compound, symmetry, functional, formation energy from the elements [eV atom⁻¹]
Cu2InO4 (copper indium oxide), #88, DFT-r2SCAN, -1.10